Calculated properties

HSE predicts that MgCdZnPbS4 in I-4 has an atomic volume of 25.3 Å^3/atom.